Relaxed structures from a DFT study of a Ga vacancy near the interface of pseudomorphic Al0.25Ga0.75N on GaN(0001)

They can include metastable forms and reference structures, such as a clean host or a free molecule. Learned potentials proposed many of the starting structures, and made any amorphous part.

A periodic cell (Al20Ga139N160, charge +2, net moment 1 μB), relaxed in r2SCAN:
319
Lattice="12.7344 0 0 0 11.0283 0 0 0 25.7721" pbc="T T T"
N 3.168 1.857 0.633
N 12.723 7.359 0.65
N 6.35 1.848 0.695
N 9.535 1.845 0.661
N 12.721 1.856 0.687
N 1.574 4.603 0.681
N 4.752 4.597 0.679
N 7.936 4.601 0.701
N 11.131 4.6 0.694
N 3.162 7.359 0.686
N 6.346 7.358 0.654
N 9.532 7.363 0.711
N 1.579 10.121 0.702
N 4.756 10.119 0.698
N 7.943 10.116 0.706
N 11.126 10.118 0.71
Ga 1.584 0.937 1.331
Ga 4.752 0.933 1.331
Ga 7.947 0.93 1.339
Ga 11.125 0.934 1.338
Ga 3.165 3.679 1.335
Ga 6.347 3.683 1.344
Ga 9.534 3.678 1.336
Ga 12.719 3.686 1.348
Ga 1.571 6.444 1.337
Ga 4.761 6.441 1.33
Ga 7.934 6.444 1.341
Ga 11.133 6.444 1.336
Ga 3.168 9.197 1.345
Ga 6.35 9.191 1.338
Ga 12.721 9.193 1.339
Ga 9.534 9.2 1.357
N 1.585 0.928 3.281
N 4.762 0.927 3.282
N 7.95 0.926 3.289
N 11.134 0.927 3.288
N 3.172 3.68 3.282
N 6.355 3.682 3.29
N 9.542 3.681 3.287
N 12.727 3.683 3.292
N 1.581 6.438 3.284
N 4.765 6.437 3.281
N 7.947 6.439 3.29
N 11.136 6.439 3.286
N 3.174 9.193 3.291
N 6.356 9.193 3.288
N 9.542 9.197 3.301
N 12.726 9.193 3.288
Ga 3.175 1.844 3.935
Ga 6.357 1.843 3.931
Ga 9.543 1.844 3.935
Ga 12.728 1.843 3.933
Ga 1.584 4.601 3.934
Ga 4.764 4.601 3.932
Ga 7.95 4.6 3.932
Ga 11.133 4.601 3.933
Ga 3.175 7.356 3.932
Ga 6.356 7.356 3.934
Ga 9.542 7.356 3.933
Ga 12.726 7.357 3.937
Ga 1.583 10.116 3.93
Ga 4.766 10.115 3.93
Ga 7.949 10.115 3.935
Ga 11.136 10.116 3.934
N -0.001 1.841 5.887
N 3.181 1.841 5.887
N 6.364 1.84 5.885
N 9.55 1.841 5.888
N 1.59 4.598 5.887
N 4.772 4.597 5.885
N 7.958 4.597 5.886
N 11.142 4.598 5.887
N 3.181 7.354 5.885
N 6.364 7.354 5.887
N 9.55 7.354 5.888
N 12.733 7.355 5.889
N 1.59 10.113 5.885
N 4.772 10.112 5.885
N 7.957 10.112 5.888
N 11.143 10.113 5.889
Ga 1.59 0.921 6.527
Ga 4.774 0.921 6.525
Ga 7.958 0.922 6.525
Ga 11.143 0.922 6.528
Ga -0.001 3.678 6.528
Ga 3.182 3.678 6.527
Ga 6.366 3.678 6.524
Ga 9.55 3.679 6.526
Ga 1.59 6.435 6.527
Ga 4.772 6.435 6.525
Ga 7.958 6.435 6.525
Ga 11.142 6.435 6.528
Ga 0 9.193 6.528
Ga 3.181 9.193 6.526
Ga 6.364 9.193 6.524
Ga 9.55 9.192 6.526
N 1.596 0.917 8.486
N 4.78 0.917 8.482
N 7.966 0.919 8.483
N 11.151 0.919 8.486
N 0.006 3.675 8.488
N 3.189 3.675 8.485
N 6.373 3.675 8.484
N 9.559 3.676 8.484
N 1.596 6.431 8.486
N 4.778 6.433 8.483
N 7.965 6.433 8.483
N 11.149 6.432 8.486
N 0.006 9.189 8.488
N 3.186 9.189 8.488
N 6.371 9.19 8.482
N 9.558 9.19 8.487
Ga 0.007 1.837 9.123
Ga 3.189 1.835 9.116
Ga 6.373 1.835 9.115
Ga 9.559 1.838 9.117
Ga 1.599 4.594 9.12
Ga 4.781 4.595 9.116
Ga 7.968 4.594 9.116
Ga 11.15 4.595 9.122
Ga 3.188 7.349 9.119
Ga 9.558 7.35 9.118
Ga 0.006 7.351 9.12
Ga 6.372 7.351 9.113
Ga 1.596 10.11 9.124
Ga 4.781 10.108 9.117
Ga 7.964 10.109 9.114
Ga 11.151 10.11 9.121
N 0.016 1.836 11.089
N 3.195 1.831 11.078
N 6.379 1.829 11.078
N 9.569 1.836 11.079
N 1.609 4.592 11.085
N 4.788 4.593 11.079
N 7.979 4.591 11.079
N 11.159 4.594 11.088
N 0.013 7.347 11.084
N 3.191 7.343 11.085
N 6.376 7.347 11.073
N 9.566 7.346 11.083
N 1.6 10.109 11.092
N 4.785 10.104 11.081
N 7.969 10.106 11.076
N 11.16 10.11 11.086
Ga 1.606 0.919 11.723
Ga 4.786 0.913 11.71
Ga 7.976 0.916 11.705
Ga 11.159 0.919 11.718
Ga 0.018 3.675 11.71
Ga 3.201 3.667 11.706
Ga 6.383 3.671 11.694
Ga 9.57 3.672 11.714
Ga 1.601 6.426 11.718
Ga 4.786 6.43 11.711
Ga 7.97 6.431 11.705
Ga 11.157 6.43 11.72
Ga 0.011 9.182 11.72
Ga 3.193 9.182 11.704
Ga 6.379 9.184 11.705
Ga 9.564 9.188 11.698
N 1.64 0.938 13.706
N 4.761 0.924 13.683
N 8.016 0.932 13.673
N 11.144 0.938 13.695
N 3.213 3.627 13.675
N 9.584 3.639 13.688
N 0.033 3.679 13.678
N 6.392 3.668 13.65
N 1.575 6.429 13.699
N 4.814 6.443 13.686
N 7.943 6.447 13.674
N 11.192 6.444 13.699
N 0.016 9.14 13.697
N 6.382 9.147 13.674
N 3.193 9.173 13.666
N 9.57 9.189 13.654
Ga 0.022 1.85 14.31
Al 3.212 1.837 14.284
Ga 6.391 1.827 14.271
Al 9.574 1.834 14.273
Ga 1.642 4.573 14.294
Ga 4.8 4.581 14.277
Ga 7.984 4.591 14.274
Ga 11.174 4.59 14.303
Al 0.02 7.338 14.291
Ga 3.189 7.336 14.294
Al 6.381 7.345 14.264
Ga 9.562 7.352 14.279
Ga 1.607 10.103 14.288
Ga 4.789 10.093 14.28
Ga 7.973 10.104 14.276
Ga 11.16 10.107 14.288
N 3.223 1.834 16.198
N 9.581 1.835 16.175
N 6.395 1.854 16.235
N 4.853 4.562 16.241
N 7.969 4.571 16.24
N 0.032 7.324 16.217
N 6.375 7.34 16.165
N 9.561 7.392 16.245
N 4.747 10.057 16.249
N 8.001 10.084 16.241
N 0.034 1.921 16.315
N 1.663 4.533 16.292
N 11.235 4.575 16.297
N 3.166 7.349 16.29
N 1.635 10.089 16.259
N 11.136 10.098 16.259
Ga 1.626 0.921 16.83
Ga 4.809 0.887 16.821
Ga 7.992 0.911 16.834
Ga 11.166 0.936 16.847
Al 6.415 3.655 16.817
Ga 9.584 3.664 16.835
Ga 4.798 6.418 16.825
Ga 7.963 6.43 16.831
Ga 11.141 6.445 16.848
Ga 0.016 9.179 16.842
Al 3.182 9.162 16.844
Ga 6.382 9.168 16.834
Al 9.562 9.197 16.835
Al 0.09 3.732 16.876
Ga 1.591 6.357 16.853
Ga 3.289 3.639 16.961
N 6.394 3.645 18.71
N 3.146 9.108 18.744
N 9.558 9.218 18.731
N 4.777 0.881 18.785
N 8.023 0.932 18.794
N 1.656 0.959 18.795
N 11.173 1.002 18.814
N 9.579 3.643 18.799
N 4.776 6.389 18.788
N 7.91 6.446 18.792
N 11.118 6.484 18.808
N 0.011 9.135 18.806
N 6.365 9.121 18.796
N 0.206 3.966 18.91
N 1.403 6.156 18.97
Ga 4.721 4.482 19.287
Al 3.247 1.767 19.366
Ga 6.397 1.821 19.39
Al 9.568 1.846 19.41
Ga 0.073 1.864 19.449
Ga 7.945 4.593 19.399
Ga 11.07 4.674 19.446
Ga 3.192 7.275 19.439
Al 6.347 7.32 19.397
Ga 9.498 7.394 19.411
Al 12.629 7.367 19.447
Ga 4.769 10.049 19.401
Ga 1.599 10.088 19.414
Ga 7.956 10.105 19.404
Ga 11.142 10.131 19.407
N 1.177 4.833 19.557
N 1.368 4.684 20.973
N 3.163 1.856 21.232
N 6.352 1.875 21.341
N 9.533 1.85 21.291
N 4.764 4.57 21.274
N 7.891 4.585 21.349
N 6.332 7.35 21.28
N 12.67 7.392 21.306
N 4.718 10.09 21.35
N 12.724 1.894 21.364
N 11.106 4.609 21.368
N 3.153 7.389 21.358
N 9.51 7.41 21.362
N 1.606 10.106 21.358
N 7.966 10.096 21.356
N 11.087 10.113 21.357
Ga 3.202 3.657 21.885
Al 6.34 3.674 21.939
Al 12.64 3.686 21.915
Ga 1.529 6.511 21.929
Ga 1.585 0.931 21.971
Ga 4.771 0.919 21.956
Ga 7.949 0.925 21.971
Ga 11.105 0.935 21.978
Ga 9.494 3.671 21.983
Ga 4.762 6.428 21.952
Ga 7.919 6.445 21.973
Ga 11.09 6.468 22
Al 3.164 9.203 21.971
Ga 6.349 9.181 21.969
Al 9.523 9.208 21.975
Ga 12.702 9.223 21.987
N 3.13 3.659 23.826
N 6.333 3.686 23.828
N 12.724 3.705 23.791
N 7.973 0.95 23.917
N 1.609 0.951 23.904
N 4.714 0.952 23.898
N 11.092 0.956 23.919
N 9.524 3.646 23.922
N 1.526 6.449 23.864
N 4.785 6.455 23.895
N 7.899 6.462 23.918
N 11.147 6.469 23.93
N 3.16 9.195 23.85
N 6.344 9.158 23.915
N 9.532 9.205 23.86
N 12.715 9.165 23.924
Al 9.528 1.848 24.545
Al 3.16 1.852 24.515
Ga 6.346 1.854 24.523
Ga 12.718 1.863 24.515
Ga 1.558 4.607 24.517
Ga 4.751 4.601 24.508
Ga 7.923 4.603 24.531
Ga 11.122 4.606 24.524
Ga 3.162 7.36 24.515
Al 6.343 7.36 24.536
Ga 9.519 7.374 24.543
Al 12.708 7.364 24.534
Ga 1.579 10.117 24.536
Ga 4.75 10.116 24.529
Ga 7.94 10.117 24.536
Ga 11.117 10.121 24.543

A periodic cell (Al20Ga139N160, charge +1), relaxed in r2SCAN:
319
Lattice="12.7344 0 0 0 11.0283 0 0 0 25.7721" pbc="T T T"
N 3.179 1.832 0.675
N 6.362 1.838 0.718
N 9.546 1.836 0.677
N 12.729 1.834 0.726
N 1.583 4.592 0.697
N 4.774 4.593 0.719
N 7.952 4.592 0.722
N 11.135 4.594 0.726
N 3.18 7.352 0.723
N 6.361 7.351 0.677
N 9.543 7.354 0.724
N 12.725 7.352 0.679
N 1.587 10.104 0.724
N 4.769 10.106 0.722
N 7.954 10.107 0.721
N 11.135 10.106 0.726
Ga 1.594 0.92 1.35
Ga 4.765 0.921 1.347
Ga 7.957 0.921 1.349
Ga 3.173 3.671 1.334
Ga 1.581 6.427 1.338
Ga 4.775 6.432 1.347
Ga 7.947 6.433 1.35
Ga 6.361 9.182 1.35
Ga 11.132 0.921 1.353
Ga 0 3.678 1.351
Ga 6.36 3.674 1.359
Ga 9.545 3.669 1.351
Ga 11.141 6.435 1.351
Ga 3.179 9.186 1.361
Ga 9.543 9.189 1.363
Ga 12.729 9.181 1.354
N 1.591 0.918 3.302
N 4.771 0.918 3.3
N 7.958 0.918 3.301
N 11.137 0.918 3.303
N 3.179 3.672 3.293
N 6.365 3.674 3.307
N 9.548 3.672 3.303
N 12.732 3.675 3.303
N 1.586 6.431 3.295
N 4.774 6.432 3.3
N 7.954 6.432 3.301
N 11.14 6.433 3.303
N 3.181 9.188 3.308
N 6.365 9.186 3.301
N 9.547 9.189 3.31
N 12.731 9.186 3.304
Ga 3.181 1.838 3.936
Ga 6.365 1.835 3.936
Ga 9.548 1.836 3.942
Ga 12.732 1.837 3.935
Ga 1.591 4.593 3.933
Ga 4.77 4.593 3.932
Ga 7.957 4.594 3.937
Ga 11.141 4.593 3.935
Ga 3.179 7.348 3.933
Ga 6.364 7.35 3.94
Ga 9.548 7.349 3.939
Ga 12.733 7.349 3.939
Ga 1.589 10.108 3.938
Ga 4.774 10.108 3.936
Ga 7.955 10.108 3.938
Ga 11.141 10.108 3.94
N 0 1.836 5.891
N 3.184 1.836 5.891
N 6.369 1.835 5.89
N 9.551 1.836 5.894
N 1.592 4.593 5.889
N 4.775 4.593 5.888
N 7.961 4.594 5.891
N 11.143 4.593 5.891
N 3.183 7.35 5.889
N 0 7.35 5.894
N 6.368 7.351 5.892
N 9.551 7.351 5.893
N 1.591 10.107 5.891
N 4.776 10.107 5.89
N 7.959 10.108 5.893
N 11.143 10.108 5.894
Ga 1.591 0.917 6.521
Ga 4.777 0.916 6.521
Ga 7.96 0.917 6.526
Ga 11.143 0.917 6.525
Ga 0.001 3.674 6.523
Ga 3.184 3.674 6.521
Ga 6.368 3.674 6.52
Ga 9.552 3.674 6.524
Ga 1.593 6.431 6.523
Ga 4.775 6.431 6.519
Ga 7.959 6.431 6.524
Ga 11.142 6.431 6.523
Ga 0 9.189 6.525
Ga 3.184 9.188 6.522
Ga 6.368 9.189 6.524
Ga 9.551 9.189 6.527
N 1.593 0.915 8.478
N 4.781 0.915 8.476
N 7.964 0.918 8.482
N 11.145 0.917 8.482
N 0.003 3.674 8.483
N 3.188 3.673 8.478
N 6.373 3.673 8.478
N 9.555 3.673 8.48
N 1.594 6.432 8.48
N 4.779 6.433 8.475
N 7.962 6.431 8.48
N 11.143 6.432 8.48
N 0.002 9.19 8.482
N 3.186 9.189 8.481
N 6.371 9.189 8.48
N 9.554 9.19 8.485
Ga 0.003 1.833 9.109
Ga 3.188 1.831 9.101
Ga 6.371 1.835 9.109
Ga 9.555 1.836 9.112
Ga 1.597 4.593 9.107
Ga 4.782 4.595 9.101
Ga 7.965 4.594 9.109
Ga 11.144 4.595 9.109
Ga 0.001 7.352 9.106
Ga 3.188 7.35 9.106
Ga 6.37 7.351 9.107
Ga 9.552 7.351 9.112
Ga 1.594 10.107 9.112
Ga 4.78 10.107 9.11
Ga 7.96 10.109 9.113
Ga 11.146 10.11 9.114
N 0.005 1.831 11.071
N 3.191 1.824 11.055
N 6.375 1.833 11.067
N 9.559 1.837 11.072
N 1.603 4.593 11.07
N 4.789 4.598 11.057
N 7.971 4.595 11.069
N 11.145 4.597 11.07
N 0.001 7.354 11.064
N 3.191 7.35 11.066
N 6.372 7.351 11.064
N 9.553 7.352 11.072
N 1.594 10.107 11.075
N 4.783 10.105 11.07
N 7.961 10.112 11.073
N 11.15 10.113 11.077
Ga 1.599 0.918 11.7
Ga 4.784 0.914 11.698
Ga 7.966 0.92 11.706
Ga 11.148 0.92 11.71
Ga 0.003 3.672 11.677
Ga 3.207 3.662 11.669
Ga 6.378 3.673 11.687
Ga 9.556 3.673 11.703
Ga 1.595 6.439 11.683
Ga 4.783 6.432 11.695
Ga 7.96 6.431 11.699
Ga 11.145 6.436 11.695
Ga 0.004 9.188 11.703
Ga 3.19 9.189 11.692
Ga 6.373 9.187 11.702
Ga 9.553 9.194 11.692
N 3.226 3.617 13.618
N 0.005 3.675 13.636
N 6.386 3.672 13.635
N 9.555 9.199 13.645
N 1.625 0.935 13.672
N 4.76 0.926 13.66
N 8.002 0.941 13.671
N 11.126 0.94 13.686
N 9.564 3.641 13.672
N 7.928 6.448 13.664
N 1.564 6.456 13.651
N 4.809 6.451 13.662
N 11.169 6.457 13.664
N 0.003 9.153 13.674
N 3.188 9.187 13.652
N 6.374 9.153 13.667
Ga 1.645 4.575 14.173
Al 12.731 7.349 14.25
Ga 0.013 1.844 14.277
Al 3.202 1.828 14.253
Ga 6.375 1.838 14.279
Al 9.559 1.84 14.272
Ga 4.795 4.587 14.265
Ga 7.967 4.594 14.279
Ga 11.148 4.605 14.258
Ga 3.19 7.348 14.26
Al 6.37 7.352 14.261
Ga 9.541 7.361 14.265
Ga 1.596 10.106 14.278
Ga 4.785 10.107 14.281
Ga 7.959 10.115 14.278
Ga 11.147 10.108 14.282
N 3.197 1.808 16.137
N 1.661 4.537 16.09
N 9.569 1.842 16.175
N 6.373 1.873 16.239
N 4.842 4.579 16.209
N 7.954 4.576 16.241
N 11.197 4.6 16.246
N 12.726 7.334 16.166
N 6.362 7.355 16.159
N 9.525 7.413 16.222
N 1.621 10.084 16.248
N 4.742 10.075 16.243
N 7.984 10.104 16.239
N 0.022 1.918 16.294
N 3.168 7.364 16.26
N 11.123 10.097 16.254
Al 0.098 3.76 16.674
Ga 1.592 6.342 16.682
Ga 1.625 0.923 16.828
Ga 4.774 0.917 16.845
Ga 7.967 0.933 16.846
Ga 11.153 0.935 16.833
Al 6.382 3.676 16.843
Ga 9.574 3.674 16.841
Ga 4.792 6.413 16.82
Ga 7.943 6.436 16.832
Ga 11.093 6.47 16.832
Ga 0.006 9.169 16.836
Al 3.183 9.176 16.822
Ga 6.369 9.182 16.842
Al 9.537 9.21 16.831
Ga 3.239 3.64 16.869
N 0.171 4.706 18.459
N 0.755 5.812 18.508
N 3.297 3.551 18.728
N 6.405 3.683 18.732
N 3.18 9.159 18.727
N 9.516 9.229 18.727
N 1.644 0.894 18.797
N 4.755 0.906 18.802
N 11.129 0.936 18.805
N 8.006 0.962 18.804
N 9.614 3.647 18.803
N 4.827 6.429 18.784
N 7.895 6.442 18.79
N 10.983 6.546 18.8
N 0.008 9.091 18.804
N 6.369 9.141 18.807
Al 3.203 1.875 19.405
Ga 6.363 1.861 19.404
Al 9.559 1.853 19.426
Ga 4.731 4.533 19.405
Ga 7.955 4.589 19.416
Al 6.388 7.341 19.414
Ga 9.43 7.42 19.438
Ga 1.607 10.039 19.436
Ga 4.806 10.131 19.426
Ga 7.944 10.143 19.42
Ga 11.108 10.06 19.42
Ga 0.037 1.502 19.55
Ga 11.068 4.734 19.468
Al 12.53 7.332 19.457
Ga 3.495 7.488 19.54
N 3.184 1.827 21.296
N 9.548 1.839 21.305
N 6.35 7.348 21.298
N 12.713 7.348 21.297
N 6.362 1.874 21.362
N 12.727 1.865 21.383
N 4.807 4.569 21.362
N 7.927 4.575 21.369
N 11.164 4.586 21.376
N 3.174 7.391 21.379
N 9.521 7.403 21.387
N 1.614 10.085 21.375
N 4.731 10.08 21.372
N 7.978 10.096 21.372
N 11.101 10.087 21.367
N 1.537 4.574 21.473
Ga 3.128 3.695 21.932
Ga 1.635 0.927 22.012
Ga 4.763 0.932 21.981
Ga 7.95 0.928 21.985
Ga 11.104 0.916 22.014
Al 0.029 3.708 21.977
Al 6.354 3.673 21.975
Ga 9.54 3.667 21.995
Ga 1.56 6.366 21.963
Ga 4.789 6.395 22.006
Ga 7.934 6.43 21.997
Ga 11.123 6.445 22.012
Al 3.173 9.202 22.011
Ga 6.358 9.177 21.99
Al 9.53 9.197 21.997
Ga 12.726 9.176 21.997
N 1.619 0.935 23.944
N 4.737 0.933 23.933
N 7.987 0.939 23.934
N 11.097 0.932 23.944
N 3.189 3.624 23.932
N 9.54 3.634 23.938
N 6.363 3.675 23.866
N 12.7 3.658 23.88
N 1.548 6.475 23.936
N 4.801 6.451 23.941
N 7.912 6.451 23.941
N 11.165 6.454 23.945
N 6.36 9.146 23.936
N 3.176 9.191 23.882
N 9.541 9.192 23.878
N 12.723 9.15 23.937
Ga 6.359 1.844 24.542
Ga 1.583 4.587 24.493
Ga 4.764 4.578 24.54
Ga 7.942 4.588 24.548
Ga 3.168 7.351 24.549
Ga 4.768 10.108 24.549
Ga 7.953 10.109 24.548
Al 3.185 1.845 24.552
Al 9.54 1.838 24.559
Ga 12.725 1.844 24.554
Ga 11.138 4.585 24.554
Al 6.356 7.35 24.559
Ga 9.537 7.357 24.552
Al 12.732 7.351 24.559
Ga 1.586 10.104 24.555
Ga 11.129 10.102 24.556

A periodic cell (Al20Ga139N160, charge +1), relaxed in r2SCAN:
319
Lattice="12.7344 0 0 0 11.0283 0 0 0 25.7721" pbc="T T T"
N 3.165 1.858 0.632
N 6.346 1.849 0.696
N 9.532 1.845 0.664
N 12.718 1.855 0.69
N 1.57 4.604 0.688
N 4.748 4.598 0.678
N 7.932 4.602 0.703
N 11.127 4.601 0.699
N 3.16 7.36 0.688
N 6.342 7.359 0.656
N 9.528 7.364 0.714
N 12.719 7.361 0.655
N 1.577 10.122 0.703
N 4.753 10.12 0.699
N 7.94 10.116 0.709
N 11.123 10.119 0.712
Ga 1.582 0.937 1.326
Ga 4.748 0.934 1.326
Ga 7.943 0.93 1.337
Ga 11.123 0.934 1.336
Ga 3.162 3.68 1.33
Ga 6.341 3.684 1.34
Ga 9.53 3.679 1.334
Ga 12.716 3.686 1.345
Ga 1.568 6.444 1.333
Ga 4.756 6.439 1.325
Ga 7.93 6.444 1.338
Ga 11.13 6.444 1.334
Ga 3.165 9.197 1.341
Ga 6.346 9.192 1.335
Ga 12.719 9.194 1.336
Ga 9.531 9.201 1.355
N 1.583 0.928 3.282
N 4.76 0.926 3.282
N 7.948 0.926 3.291
N 11.132 0.927 3.29
N 3.17 3.68 3.283
N 6.352 3.682 3.291
N 9.539 3.681 3.288
N 12.724 3.682 3.294
N 1.579 6.438 3.286
N 4.763 6.437 3.281
N 7.944 6.439 3.291
N 11.134 6.439 3.288
N 3.172 9.193 3.292
N 6.354 9.193 3.289
N 9.54 9.197 3.303
N 12.724 9.193 3.29
Ga 3.173 1.843 3.933
Ga 6.354 1.843 3.929
Ga 9.541 1.844 3.935
Ga 12.726 1.843 3.932
Ga 1.582 4.601 3.932
Ga 4.762 4.6 3.93
Ga 7.947 4.6 3.93
Ga 11.131 4.601 3.932
Ga 3.173 7.355 3.93
Ga 6.354 7.356 3.933
Ga 9.54 7.356 3.933
Ga 12.724 7.357 3.936
Ga 1.582 10.116 3.929
Ga 4.764 10.115 3.928
Ga 7.946 10.115 3.933
Ga 11.134 10.116 3.934
N 3.18 1.84 5.888
N 6.364 1.839 5.886
N 9.549 1.84 5.89
N 12.733 1.84 5.888
N 1.589 4.597 5.888
N 4.771 4.597 5.886
N 7.956 4.596 5.887
N 11.141 4.597 5.888
N 3.18 7.353 5.886
N 6.363 7.353 5.888
N 9.549 7.353 5.889
N 12.732 7.354 5.89
N 1.589 10.112 5.886
N 4.771 10.111 5.885
N 7.955 10.111 5.889
N 11.142 10.112 5.89
Ga 1.589 0.92 6.529
Ga 4.773 0.92 6.526
Ga 7.957 0.921 6.526
Ga 11.142 0.921 6.529
Ga 3.181 3.677 6.528
Ga 6.365 3.677 6.526
Ga 9.55 3.678 6.528
Ga 12.733 3.677 6.529
Ga 1.59 6.434 6.528
Ga 4.771 6.434 6.527
Ga 7.957 6.434 6.526
Ga 11.141 6.434 6.529
Ga -0.001 9.192 6.53
Ga 3.18 9.192 6.527
Ga 6.364 9.192 6.526
Ga 9.55 9.191 6.528
N 1.596 0.916 8.487
N 4.78 0.916 8.484
N 7.966 0.918 8.484
N 11.151 0.917 8.488
N 0.007 3.674 8.489
N 3.189 3.673 8.485
N 6.373 3.674 8.486
N 9.56 3.675 8.486
N 1.596 6.43 8.486
N 4.778 6.431 8.484
N 7.965 6.431 8.485
N 11.149 6.43 8.487
N 0.006 9.187 8.489
N 3.186 9.187 8.488
N 6.371 9.188 8.483
N 9.558 9.188 8.488
Ga 0.008 1.836 9.128
Ga 3.189 1.834 9.121
Ga 6.373 1.833 9.12
Ga 9.56 1.836 9.121
Ga 1.6 4.593 9.124
Ga 4.781 4.593 9.12
Ga 7.969 4.593 9.12
Ga 11.151 4.594 9.127
Ga 0.007 7.349 9.125
Ga 3.188 7.347 9.124
Ga 6.372 7.349 9.117
Ga 9.559 7.348 9.123
Ga 1.596 10.108 9.129
Ga 4.781 10.106 9.121
Ga 7.964 10.107 9.119
Ga 11.152 10.108 9.126
N 0.017 1.834 11.091
N 3.196 1.83 11.079
N 6.381 1.827 11.08
N 9.57 1.833 11.08
N 1.61 4.59 11.086
N 4.789 4.59 11.081
N 7.981 4.589 11.081
N 11.162 4.592 11.09
N 0.015 7.344 11.086
N 3.192 7.341 11.086
N 6.378 7.344 11.075
N 9.568 7.343 11.085
N 1.601 10.107 11.093
N 4.787 10.102 11.083
N 7.97 10.104 11.079
N 11.162 10.107 11.088
Ga 1.607 0.917 11.731
Ga 4.787 0.911 11.717
Ga 7.978 0.914 11.712
Ga 11.161 0.917 11.726
Ga 0.021 3.673 11.721
Ga 3.201 3.666 11.716
Ga 6.385 3.669 11.701
Ga 9.573 3.67 11.722
Ga 1.603 6.422 11.729
Ga 4.787 6.427 11.719
Ga 7.971 6.428 11.713
Ga 11.16 6.427 11.729
Ga 0.013 9.179 11.728
Ga 3.194 9.179 11.711
Ga 6.38 9.182 11.712
Ga 9.566 9.186 11.705
N 1.643 0.934 13.706
N 4.764 0.922 13.685
N 8.019 0.929 13.676
N 11.146 0.935 13.697
N 3.215 3.626 13.679
N 9.589 3.636 13.691
N 0.039 3.676 13.682
N 6.396 3.665 13.652
N 1.578 6.424 13.703
N 4.816 6.441 13.688
N 7.947 6.444 13.677
N 11.196 6.441 13.702
N 0.019 9.136 13.699
N 6.384 9.144 13.676
N 3.195 9.169 13.668
N 9.573 9.186 13.658
Ga 0.025 1.848 14.322
Al 3.214 1.835 14.293
Ga 6.393 1.825 14.28
Al 9.578 1.832 14.283
Ga 1.645 4.57 14.325
Ga 4.802 4.579 14.289
Ga 7.989 4.588 14.285
Ga 11.181 4.586 14.319
Al 0.026 7.332 14.307
Ga 3.19 7.331 14.309
Al 6.383 7.341 14.273
Ga 9.567 7.348 14.291
Ga 1.609 10.1 14.299
Ga 4.79 10.09 14.289
Ga 7.976 10.101 14.286
Ga 11.164 10.103 14.299
N 3.226 1.829 16.199
N 9.584 1.833 16.18
N 6.398 1.851 16.239
N 4.86 4.56 16.242
N 7.976 4.568 16.244
N 0.038 7.318 16.222
N 6.379 7.337 16.169
N 8.004 10.081 16.246
N 0.037 1.913 16.311
N 1.67 4.527 16.311
N 11.242 4.57 16.301
N 3.169 7.346 16.29
N 9.566 7.388 16.251
N 1.637 10.084 16.262
N 4.75 10.054 16.252
N 11.138 10.093 16.265
Ga 1.629 0.919 16.841
Ga 4.809 0.885 16.831
Ga 7.996 0.91 16.844
Al 6.419 3.655 16.826
Ga 4.798 6.415 16.836
Ga 7.967 6.428 16.843
Ga 6.383 9.164 16.844
Al 9.566 9.193 16.846
Ga 11.171 0.932 16.86
Al 0.096 3.721 16.914
Ga 9.593 3.663 16.854
Ga 1.597 6.352 16.909
Ga 11.15 6.439 16.866
Ga 0.019 9.169 16.857
Al 3.185 9.157 16.854
Ga 3.3 3.631 17
N 6.408 3.644 18.715
N 3.148 9.108 18.75
N 9.559 9.216 18.739
N 4.782 0.876 18.79
N 8.026 0.93 18.801
N 1.658 0.961 18.799
N 11.176 0.998 18.821
N 9.59 3.646 18.812
N 4.773 6.386 18.794
N 7.91 6.446 18.8
N 11.117 6.485 18.819
N 0.012 9.129 18.817
N 6.366 9.118 18.802
N 0.172 3.929 18.91
N 1.419 6.2 18.966
Ga 4.72 4.473 19.287
Al 3.25 1.777 19.365
Ga 6.398 1.821 19.394
Al 9.574 1.849 19.415
Ga 0.076 1.904 19.441
Ga 7.958 4.59 19.406
Ga 3.157 7.253 19.432
Al 6.34 7.314 19.402
Ga 9.505 7.388 19.418
Ga 4.764 10.043 19.407
Ga 1.598 10.092 19.416
Ga 7.957 10.102 19.409
Ga 11.15 10.13 19.414
N 1.402 4.702 19.486
Ga 11.123 4.662 19.452
Al 12.651 7.34 19.455
N 1.411 4.658 21.066
N 3.162 1.865 21.232
N 6.35 1.875 21.346
N 9.531 1.851 21.298
N 4.751 4.564 21.275
N 6.328 7.35 21.286
N 12.665 7.393 21.319
N 12.721 1.901 21.368
N 7.885 4.584 21.357
N 11.102 4.611 21.385
N 3.145 7.387 21.361
N 9.504 7.412 21.371
N 1.603 10.107 21.363
N 4.714 10.092 21.357
N 7.963 10.097 21.363
N 11.084 10.115 21.365
Ga 3.12 3.702 21.848
Al 6.322 3.677 21.936
Al 12.655 3.705 21.915
Ga 4.749 6.423 21.942
Ga 1.52 6.481 21.923
Ga 1.584 0.939 21.961
Ga 4.756 0.931 21.951
Ga 7.946 0.928 21.971
Ga 11.111 0.941 21.975
Ga 9.495 3.676 21.983
Ga 7.914 6.444 21.973
Ga 11.089 6.467 22
Al 3.159 9.196 21.968
Ga 6.342 9.182 21.969
Al 9.522 9.209 21.977
Ga 12.701 9.219 21.986
N 3.123 3.662 23.823
N 6.327 3.687 23.831
N 12.716 3.704 23.806
N 7.969 0.95 23.922
N 1.606 0.953 23.904
N 4.71 0.954 23.899
N 11.088 0.957 23.922
N 9.518 3.646 23.929
N 1.521 6.453 23.875
N 4.781 6.454 23.895
N 7.894 6.463 23.923
N 11.142 6.471 23.938
N 3.157 9.197 23.853
N 6.34 9.158 23.92
N 9.528 9.206 23.865
N 12.711 9.168 23.929
Al 9.525 1.848 24.543
Al 3.156 1.862 24.504
Ga 6.34 1.855 24.518
Ga 12.716 1.866 24.511
Ga 1.556 4.608 24.515
Ga 4.737 4.597 24.496
Ga 7.917 4.602 24.527
Ga 11.118 4.606 24.523
Ga 3.155 7.359 24.508
Al 6.336 7.358 24.532
Ga 9.515 7.373 24.542
Al 12.707 7.365 24.532
Ga 1.576 10.121 24.53
Ga 4.745 10.118 24.523
Ga 7.936 10.117 24.534
Ga 11.115 10.123 24.539
